{"compound": "gas-phase dissociative ionization e⁻ + ZrF4(NMe3) → ZrF4 + NMe3⁺ + 2 e⁻", "method": "ωB97M-V//ωB97X-D3(BJ)", "remark": "not checked against measurements", "0 K thermochemical threshold energy [eV]": 8.89}